DFT results

a free-standing (0001) film of 4 cation layers cut from hexagonal (P-3m1) La2O3, indexed on a 3.9 × 3.9 × 6.1 Å cell, bare by r²SCAN+rVV10 (remark: not checked against measurements) -> surface stress along the 3.93 Å cell edge (tensile positive) 3.04 N/m, in-plane surface stress normal to the 3.93 Å lattice vector (positive = tensile) 3.03 N/m, magnitude of the surface shear stress along the 3.93 Å cell edge 0.00 N/m